| Compound | Symmetry | Case | Method | Remark | E_form [eV] |
|---|---|---|---|---|---|
| Ca2O3Zn | Immm, No. 71 | neutral Vac_O center (site 1 of 2), 30-atom cell, from the pure elements | PBEsol+D3(BJ) | doubtful: it includes the strain energy of another functional's geometry | 5.95 |
| Cd4MgS8Zn3 | Cm, No. 8 | neutral Vac_S center (site 5 of 8), 32-atom cell, from the pure elements | PBEsol | - | 3.07 |
| TiPt9Cu2 | P4/mmm | neutral Pt vacancy (site 4 of 4), 48-atom cell, from the pure elements | PBEsol | - | 1.85 |
| SnTaTi2 | P42/mmc, No. 131 | neutral Ta_Sn center, 32-atom cell, from the pure elements | MACE-MPA-0 (machine-learned potential) | - | 1.04 |
| AsBi3Sc8Te4 | R-3m, No. 166 | neutral Bi_Te center (site 1 of 2), 32-atom cell, from the pure elements | MACE-MPA-0 (machine-learned potential) | - | 1.02 |
| Ru4Ti5W | P4/mmm, No. 123 | neutral Vac_W center, 40-atom cell, from the pure elements | HSE06 | doubtful: it includes the strain energy of another functional's geometry | 2.14 |
| AlPt4Sr2Zn3 | P-4m2, No. 115 | neutral Vac_Zn center (4-fold site), 40-atom cell, from the pure elements | PBEsol | - | 1.62 |
| titanium(II) telluride | P4/nmm, No. 129 | neutral C_i center, 32-atom cell, Ti-rich | r2SCAN | doubtful: it includes the strain energy of another functional's geometry | 1.85 |
| In4Ga2P3As3 | Pm | neutral In vacancy (site 3 of 4), 24-atom cell, from the pure elements | PBEsol | doubtful | 2.72 |
| Mg3Ag12Al | P4/mmm | neutral Mg vacancy (site 2 of 2), 32-atom cell, from the pure elements | PBEsol | - | 1.62 |
| AgCl6Fr2Sb | Fm-3m, No. 225 | neutral O_i center, 30-atom cell, from the pure elements | HSE06 | doubtful: it includes the strain energy of another functional's geometry | 2.79 |
| TiPdNi4 | F-43m | neutral Ti vacancy, 24-atom cell, from the pure elements | r2SCAN | - | 5.00 |
| B6Nb2Sc | P-31m, No. 162 | neutral Vac_Sc center, 54-atom cell, from the pure elements | OFR2 | doubtful: it includes the strain energy of another functional's geometry | 3.49 |
| Sc2N | R-3m | neutral N vacancy (site 2 of 2), 24-atom cell, N-rich | r2SCAN | - | 4.84 |
| Ti3MoNi4Si4 | Pm | neutral Ti vacancy (site 2 of 3), 24-atom cell, from the pure elements | BLYP | doubtful: it includes the strain energy of another functional's geometry | 2.18 |
| Ir9PdW2 | P4/mmm, No. 123 | neutral Vac_Pd center, 48-atom cell, from the pure elements | PET-OMat-S (machine-learned potential) | - | 1.40 |
| CSn2Y4 | I4/mmm, No. 139 | neutral Vac_C center, 35-atom cell, from the pure elements | r²SCAN+D3(BJ) | - | 1.81 |
| Ge2Ni7PdSi6 | Pm, No. 6 | neutral Vac_Ni center (next to 4 Ni and 6 Si), 32-atom cell, from the pure elements | PBEsol | - | 2.32 |
| Sc4GeAsTe2 | P2/m | neutral Ge vacancy, 32-atom cell, from the pure elements | r2SCAN | - | 3.12 |
| SSb2Sc3 | P-3m1, No. 164 | neutral Vac_S center, 24-atom cell, from the pure elements | AM05 | doubtful: it includes the strain energy of another functional's geometry | 4.61 |
| Ba4BiSe2 | I41/amd | neutral Bi vacancy, 28-atom cell, from the pure elements | BEEF-vdW | doubtful: it includes the strain energy of another functional's geometry | 3.28 |
| strontium iron niobate | P21/c, No. 14 | neutral Vac_Sr center, 40-atom cell, from the pure elements | r2SCAN | not the ground state; doubtful: it includes the strain energy of another functional's geometry | 8.21 |
| Ca3CuIn3Si2 | P31m, No. 157 | neutral O_i center, 27-atom cell, from the pure elements | LDA | doubtful: it includes the strain energy of another functional's geometry | -4.33 |
| Ag5Cu4 | P-3m1, No. 164 | neutral Vac_Cu center (next to 3 Ag and 9 Cu), 36-atom cell, Cu-rich | PBEsol | - | 1.01 |
| AsMg4P2Rb | P4/mmm, No. 123 | neutral Vac_Rb center, 32-atom cell, from the pure elements | HSE06 | doubtful: it includes the strain energy of another functional's geometry | 3.31 |
| ZnAs2 | I4122 | neutral As vacancy, 24-atom cell, As-rich | PBEsol | - | 1.54 |
| Pd5Si | Cmcm, No. 63 | neutral Vac_Pd center (next to 11 Pd and 1 Si), 36-atom cell, Si-rich | PBEsol | - | 0.66 |
| InLa2Pd3Sn4 | P-4m2, No. 115 | neutral In_Sn center (site 1 of 3), 30-atom cell, from the pure elements | r²SCAN+SOC | doubtful: it includes the strain energy of another functional's geometry | -0.05 |
| HfN4NbTi2 | P4mm, No. 99 | neutral Vac_Ti center (site 1 of 2), 32-atom cell, from the pure elements | optPBE-vdW | doubtful: it includes the strain energy of another functional's geometry | 2.55 |
| BiScSe | P4/nmm, No. 129 | neutral H_i center, 24-atom cell, from the pure elements | PBEsol | - | 0.22 |
| Fe3Mn5 | Cmmm, No. 65 | neutral Vac_Fe center (next to 4 Fe and 8 Mn), 32-atom cell, Mn-rich | r2SCAN | doubtful: the cell may not be fully relaxed | 2.06 |
| As6BGaIn4 | P1, No. 1 | neutral Vac_In center (site 2 of 4), 36-atom cell, from the pure elements | LDA | doubtful: it includes the strain energy of another functional's geometry | 2.90 |